{"compound": "Ta4Nb2Si2B", "space_group": "Amm2, #38", "method": "PBE", "formation energy per atom [eV/atom]": -0.49}
{"compound": "VO2(OH)", "space_group": "Pnma", "method": "r2SCAN+rVV10", "formation energy per atom [eV/atom]": -2.06}
{"compound": "Mn3Ga2O8", "space_group": "P-1, #2", "method": "r2SCAN", "formation energy per atom [eV/atom]": -1.91}
{"compound": "Co2PtZn2", "space_group": "I4/mmm", "method": "r2SCAN", "formation energy per atom [eV/atom]": -0.23}